formula; space group; case; functional; result
PtCo₂Mo(100); I4̄m2; slab thickness = 5.5 Å; DFT-r2SCAN; "electronic density of states near the Fermi level (within about 0.2 eV) 0.833 states/eV per atom; spin polarization ratio near the Fermi energy -33.72 %; max. atomic spin moment ms 1.997 Bohr magnetons"
barium nitride hydride; P3̄m1; -; DFT-HSE06; "elastic constant C44 14.78 GPa; νH 0.266; polycrystalline longitudinal sound velocity 3.334 km s⁻¹; polycrystalline shear wave velocity 1.882 km s⁻¹; Debye temperature (elastic) 219.0 K"